{"formula": "MnAgZn", "sg": "P4/nmm", "xc": "PBEsol", "density of states within about 0.4 eV of the Fermi level [states/eV per atom]": 0.595}
{"formula": "InLa2(001) slab", "sg": "Pnma", "case": "14.6 Å slab", "xc": "r2SCAN", "density of states within about 0.2 eV of the Fermi level [states/eV per atom]": 1.109}
{"formula": "GaIr2YSi", "sg": "P4/nmm", "case": "Sc on the Y site, sublattice concentration 1/8", "xc": "HSE06", "substitution energy [eV]": 0.11}
{"formula": "Sc2ZrS", "sg": "C2/m", "xc": "r2SCAN", "density [g/cm³]": 4.120, "mean distance to the nearest neighbour [Å]": 2.510, "mean distance from S to its 6 nearest neighbours [Å]": 2.518}
{"formula": "ZnMg5Cd2Te8", "sg": "Amm2", "xc": "PET-OMat-S (machine-learned potential)", "formation energy [eV per atom]": -0.72}
{"formula": "Al5AgNi4", "sg": "P4/mmm", "xc": "PBEsol", "lowest optical phonon at the zone centre (negative if imaginary) [cm⁻¹]": 68.33}
{"formula": "LiCrBr4", "sg": "P2/m", "xc": "r2SCAN", "remark": "doubtful: it includes the strain energy of another functional's geometry", "formation energy [eV per atom]": -1.41}
{"formula": "AuNi2Hf2", "sg": "P4/mbm", "xc": "PET-OMat-S (machine-learned potential)", "lowest optical phonon at the zone centre (negative if imaginary) [cm⁻¹]": 69.31}